Simulation summary

The (10-10) surface of YNb2B6 (P6/mmm) (14.1 Å film) was studied in r²SCAN, where its surface energy equals 3.7 J/m².